1. LiAl7 in Fm-3m: isotropic Eliashberg theory in r2SCAN r2SCAN superconducting transition temperature from isotropic Eliashberg theory 0.6 K
2. Rh1 Sb1 Zn1 in F4̄3m, no. 216: r2SCAN+rVV10 average volume per atom 18 Å³ per atom
3. potassium metatitanate in Pna2₁, no. 33: r2SCAN+rVV10 min. optical phonon freq. (Γ point) 40 cm⁻¹, highest Γ-point phonon frequency including LO–TO splitting 861 cm⁻¹
4. Al1 Ba1 Cu2 in R3̄m, no. 166: r²SCAN degree of current spin polarization (negative when minority-spin dominated) 0.0 %